near-interfacial interstitial C in a stack of nitrided SiO$_2$ on the polar faces of 4H-SiC, 5.6 Å into the amorphous SiO2 from interface 2, the C face, (000-1), of 4H-SiC against nitrided SiO2, bonded to 2 O + 1 Si at charge +2, bonded to 1 O + 2 Si at charge -2; HSE (remark: one site in one model; shallow levels aren't counted; includes a wider rearrangement of the stack; its rebonding leaves an atom further out short of a bond; involves a charge that breaks a bond of the interface's own; the defect moves or rebonds away from this site); most stable defect charge state at the valence-band edge of 4H-SiC: 2 e; q(E$_F$ = E$_C$), 4H-SiC: -2 e